Crystal  Symmetry  Case  Functional  Remark  Result
hexagonal Cr<sub>2</sub>SbTe  P-6m2  (0001)-plane biaxial strain: -2.4%  SevenNet-0 (machine-learned potential)  -  total energy per atom referenced to zero strain 4.947 meV per atom; mean in-plane stress (negative in compression) -1.433 GPa
SnSiO4  Cmmm  +1% biaxial strain in the (010) plane  SevenNet-l3i5 (machine-learned potential)  -  total energy per atom referenced to zero strain 4.143 meV per atom; mean in-plane stress (negative in compression) 6.402 GPa
Sn2Si3Ge5  C2  -3% uniaxial strain along [100]  PET-OMat-S (machine-learned potential)  -  total energy per atom referenced to zero strain 6.528 meV per atom; stress along the uniaxial loading direction (positive for tension) -2.788 GPa
NaBeSb  P63/mmc  -2.4% biaxial strain in the (0001) plane  SevenNet-0+D3(BJ) (machine-learned potential)  -  total energy per atom referenced to zero strain 11.43 meV per atom; mean in-plane stress (negative in compression) -3.571 GPa
HfPtSi  Pnma  +3.6% biaxial strain in the (001) plane  PET-MAD-S 1.6 (machine-learned potential)  -  total energy per atom referenced to zero strain 35.97 meV per atom; mean in-plane stress (negative in compression) 9.502 GPa
monoclinic Ca<sub>2</sub>WMoO<sub>8</sub>  C2  -3.6% [010] uniaxial strain  PET-MAD-S 1.6+D3(BJ) (machine-learned potential)  -  total energy per atom referenced to zero strain 0.970 meV per atom; stress along the uniaxial loading direction (positive for tension) -0.274 GPa
Ge2As2Te5  P-3m1  +1.5% uniaxial strain along [11-20]  DFT (LDA)  -  total energy per atom referenced to zero strain 1.421 meV per atom; stress along the uniaxial loading direction (positive for tension) 1.183 GPa
GaAlTe<sub>2</sub>  -  2D form, under an in-plane biaxial strain of +0.8%  DFT-PBEsol  -  total energy per atom referenced to zero strain 0.966 meV per atom; mean in-plane 2D stress (positive = tensile) 0.622 N/m
tetragonal Hf<sub>4</sub>Sn<sub>2</sub>SiGeO<sub>16</sub>  P-4m2  uniaxial [100] strain of -3%, laterally clamped  DFT-PBEsol  doubtful: the cells may differ in a second way, such as a distortion that only some of them made, so their differences needn't come from the stated change  total energy per atom referenced to zero strain 10.56 meV per atom; stress along the uniaxial loading direction (positive for tension) -10.45 GPa
MgZn4O5  Cm  +0.5% biaxial strain in the (100) plane  rigid-ion Morse (force field)  -  total energy per atom referenced to zero strain 0.317 meV per atom; mean in-plane stress (negative in compression) 0.860 GPa
orthorhombic Co<sub>4</sub>Pd  Cmcm  -1.5% [100] uniaxial strain  SevenNet-l3i5 (machine-learned potential)  -  total energy per atom referenced to zero strain 1.019 meV per atom; stress along the uniaxial loading direction (positive for tension) -1.884 GPa
breithauptite (NiSb)  P6<sub>3</sub>/mmc  (0001)-plane biaxial strain: -2%  MACE-MPA-0 (machine-learned potential)  -  total energy per atom referenced to zero strain 10.49 meV per atom; mean in-plane stress (negative in compression) -4.777 GPa
hexagonal CsMgCl<sub>3</sub>  -  (0001)-plane biaxial strain: -0.5%  PBEsol+D3(BJ)  -  total energy per atom referenced to zero strain 0.335 meV per atom; mean in-plane stress (negative in compression) -0.275 GPa
Mn6SiSnC2  P4/mmm  -1.2% biaxial strain in the (001) plane  PET-OMat-S (machine-learned potential)  -  total energy per atom referenced to zero strain 4.179 meV per atom; mean in-plane stress (negative in compression) -5.226 GPa
orthorhombic Al<sub>4</sub>P<sub>2</sub>AsSb  Pmm2  +2% [010] uniaxial strain  DFT-r2SCAN  -  total energy per atom referenced to zero strain 3.249 meV per atom; stress along the uniaxial loading direction (positive for tension) 2.259 GPa
cubic Ti<sub>3</sub>AlN  Pm-3m  +2% [110] uniaxial strain  SevenNet-l3i5 (machine-learned potential)  -  total energy per atom referenced to zero strain 2.930 meV per atom; stress along the uniaxial loading direction (positive for tension) 3.292 GPa
tetragonal Zr<sub>2</sub>Ag  I4/mmm  +1% [100] uniaxial strain  MEAM (force field)  -  total energy per atom referenced to zero strain 0.309 meV per atom; stress along the uniaxial loading direction (positive for tension) 0.450 GPa
Cd3SeTe2  P3m1  -0.5% uniaxial strain along [1-100]  bond-order (force field)  -  total energy per atom referenced to zero strain 0.115 meV per atom; stress along the uniaxial loading direction (positive for tension) -0.235 GPa
SrSnHfZrO6  R3m  -1.5% biaxial strain in the (0001) plane, other dimensions held  DFT-PBE  -  total energy per atom referenced to zero strain 7.632 meV per atom; mean in-plane stress (negative in compression) -5.377 GPa
tetragonal Sr<sub>2</sub>ZrTiO<sub>6</sub>  I4/m  uniaxial [001] strain of +1%, laterally clamped  DFT-r2SCAN  -  total energy per atom referenced to zero strain 1.361 meV per atom; stress along the uniaxial loading direction (positive for tension) 3.329 GPa
Fe2Pt3Ni3  P4mm  -1% uniaxial strain along [001]  MACE-MPA-0 (machine-learned potential)  -  total energy per atom referenced to zero strain 0.728 meV per atom; stress along the uniaxial loading direction (positive for tension) -1.753 GPa
hexagonal Pt<sub>6</sub>GeSi<sub>2</sub>  P-6  +1% [0001] uniaxial strain  PET-OMat-S (machine-learned potential)  -  total energy per atom referenced to zero strain 0.583 meV per atom; stress along the uniaxial loading direction (positive for tension) 1.185 GPa
chalcopyrite ZnGeAs<sub>2</sub>  -  +1% [001] uniaxial strain  DFT-PBE  -  total energy per atom referenced to zero strain 0.463 meV per atom; stress along the uniaxial loading direction (positive for tension) 0.647 GPa
orthorhombic PdNi<sub>6</sub>AuIn<sub>4</sub>  Pmm2  +1.6% biaxial strain in (001), no Poisson relaxation  SevenNet-0 (machine-learned potential)  -  total energy per atom referenced to zero strain 6.434 meV per atom; mean in-plane stress (negative in compression) 3.741 GPa